Simulation summary

ScNiCu (No. 63)
functional: r2SCAN
K0: 126 GPa

SbTe₃ (No. 123)
functional: r²SCAN+rVV10
K0: 58 GPa